DFT results

According to r²SCAN, ruthenium monosilicide (Pm$\bar{3}$m) (under [210] uniaxial tensile stress) (remark: past the first instability in r2SCAN) has a transverse strain (perpendicular to the load and to [001], at 21.2% tensile strain) of -6.6 % and a transverse strain (perpendicular to the load and to [001], at 22.5% tensile strain) of -6.9 %.
At the r²SCAN with HSE06 band edges level, Au on the Ta site in anosovite-type tantalum(V) nitride (site 8f (6 × N, mean bond length 2.09 Å)) (remark: spin-orbit coupling matters here, and is left out; less sure for a partly filled d or f shell) shows a transition level above valence band (0/-2) of 1.31 eV, a transition level below conduction band (0/-2) of 0.96 eV, a transition level above valence band (-2/-4) of 1.50 eV and a transition level below conduction band (-2/-4) of 0.77 eV.
At the RPBE//rev-vdW-DF2 level, NiCp(NO) adsorbed on Ni-terminated δ-Ni2Si(100) (axes b < a < c) precovered with 5.7 CH3 per nm² (surface cell area 1.05 nm²) (remark: the same calculation in rev-vdW-DF2 missed its lab check on clean surfaces; the layer rearranges into a higher form than its reference, and a lower one may exist; an adsorbate's ring lies on the surface, and has nearly left its metal; it binds differently on the clean surface) shows a change in adsorption energy from the clean surface (positive if weaker) of 1.77 eV.
At the PBEsol level, interstitial S at the 1/2⟨110⟩ 60° dislocation in Au (Fm-3m) (Burgers vector 1/2⟨110⟩, line along ⟨110⟩, glide plane (111), one defect per 8.7 Å of line) shows a distance from S to its nearest atom (in the bulk) of 2.27 Å and a Löwdin charge of S (in the bulk) of -0.45 e.
At the HSE06 level, a Si dangling bond backed by two Si and one Ge near the interface of the HfO$_2$/SiO$_2$ stack on Si$_{0.75}$Ge$_{0.25}$(001) strained to Si (0.4 Å into the Si0.75Ge0.25 from interface 1, the upper (001) face of Si0.75Ge0.25 against SiO2, total charge 0, reaction: Si• + HCl → Si-Cl + H) (remark: one path at one site in one model; an end point may not be fully relaxed; not checked against measurements) shows a reaction energy from separated reactants to separated products of 0.51 eV.
At the ωB97M-V with measured sublimation enthalpies level, the reaction 1/2 [RhCl(CO)2]2(g) + 1/6 B2H6(g) → Rh(s) + 1/3 BCl3(g) + 2 CO(g) + 1/2 H2(g) (remark: this method missed its lab check) shows a reaction enthalpy at 298 K of 0.09 eV.
According to rev-vdW-DF2//r²SCAN+rVV10, the reaction AlMe3 → AlMe2* + Me* (dissociative adsorption) on clean TiO$_2$(110) surface of rutile (1.15 nm² surface cell) (remark: not checked against measurements; sensitive to the slab's thickness) has an adsorption energy before reaction (negative if bound) of -1.26 eV and a reaction energy (from the separated reactants to the product, at the best site found) of -1.95 eV.
According to RPBE at r²SCAN's lattice, a Si–Zn defect pair ($\mathrm{Si_{Ga}}$–$\mathrm{Zn_{Ga}}$) in β-gallium oxide (charge state +1, 4-fold coordinated Ga site, C1 symmetry) has a mean distance from Si to 4 O neighbours (for the defect's Si) of 1.657 Å.
At the r²SCAN level, Rh on the Y site in YAG (YAG) shows a Bader charge of the Rh atom (defect charge +2) of 1.68 e, a Bader charge of the Rh atom (defect charge +1) of 1.58 e, a Bader charge of the Rh atom (defect charge 0) of 1.39 e, a Bader charge of the Rh atom (defect charge -1) of 1.14 e and a Bader charge of the Rh atom (defect charge -2) of 0.52 e.
At the PBEsol ΔSCF on r²SCAN+rVV10 geometries level, a surface Si atom (bonded to 3 N, and to P of the adsorbate; 0.2 Å above the adsorbate-free surface's top heavy atom) beside intact adsorbed PH3 on clean (10$\bar{1}$0) surface of β-Si$_3$N$_4$ (coverage = 0.76/nm2) (remark: its lab check passed, but had no case like this) shows a core-level Si 2p3/2 binding energy (from the vacuum level of the adsorbate-free surface, calibrated to one measured line) of 107.95 eV and a core-level Si 2p3/2 binding-energy shift (relative to the substrate's own line) of 0.67 eV.
At the PBEsol on r²SCAN geometries level, Sc on the Mo site in AlMo$_3$ (Pm$\bar{3}$n) (rich limits from the elemental reference phases or the onset of spontaneous vacancy formation, neglecting secondary compound phases) (remark: not checked against measurements) shows a solution energy (Mo-rich, Sc from bulk Sc) of 0.49 eV and a solution energy (Al-rich, Sc from bulk Sc) of 0.17 eV.
According to HSE06-D3(BJ)//r²SCAN+rVV10, the etch reaction CuCl2(s) + 2 H2O(g) → Cu(OH)2(g) + 2 HCl(g) of periodic bulk crystal of CuCl$_2$ (C2/m) (remark: only r2SCAN+rVV10 has a lab check's verdict; a structure isn't fully relaxed) has an overall reaction energy per atom removed of 3.81 eV.
According to LAK on r²SCAN geometries, an O atom (neighbours Ga at 1.85 Å (which has 4 O), Zn at 1.99 Å (4 O), In at 2.17 Å (6 O), In at 2.43 Å (4 O); 3.06 Å from the defect) at an O vacancy holding two H (charge 0; as two H on metals; the missing O was bonded to 3 In and 1 Ga; nearest metals Ga at 1.8 Å, In at 2.3 Å, In at 2.4 Å, In at 2.5 Å and In at 3.6 Å) in In-Ga-Zn oxide (amorphous, 10:1:1 metal atomic ratio) (remark: such values missed their lab check; a learned potential made the glass; includes a lasting rearrangement of the glass; the sign means little, as η is near 1) has a quadrupole coupling C_Q of ¹⁷O of 1.64 MHz and a field-gradient asymmetry η of 0.87.
At the PW6B95-D3(BJ)//ωB97X-D3(BJ) level, the reactant complex of the gas-phase oxidative addition Rh(MeCp) + CH4 → RhH(MeCp)(CH3) (triplet) (remark: not checked against measurements) shows an enthalpy at 298 K relative to the separated reactants of -38.2 kJ/mol.
According to HSE06, Hg on Sn's site in rutile SnO2 (P42/mnm) (net spin 2 μB at charge 0 and 1 μB at charge -1) (remark: such values missed their lab check) has a relaxation energy (charge 0, from the geometry of charge -1) of 0.75 eV, a Huang Rhys factor (charge 0, from the geometry of charge -1) of 15, an effective phonon energy (charge 0, along the 0/-1 configuration coordinate) of 41 meV, a relaxation energy (charge -1, from the geometry of charge 0) of 0.79 eV, a Huang Rhys factor (charge -1, from the geometry of charge 0) of 16 and an effective phonon energy (charge -1, along the 0/-1 configuration coordinate) of 42 meV.
According to rev-vdW-DF2, hydrogen loss from adsorbed Si$_3$H$_8$ (Si$_3$H$_8$* → SiH$_3$SiH$_2$SiH$_2$* + H*) on the Si-terminated C54-TiSi$_2$(111) slab carrying 10.3 preadsorbed CH$_3$/nm² (surface cell area 1.36 nm²) (remark: this method missed its lab check on clean surfaces' barriers; the surface itself rearranges; it may split as it lands; the layer has a lower arrangement that the search missed; the layer rearranges into a lower form than its reference; may include a further rebuilding of the surface; the barrier may be too low, as DFT didn't follow the whole path) has an activation barrier from the adsorbed reactant of 1.73 eV.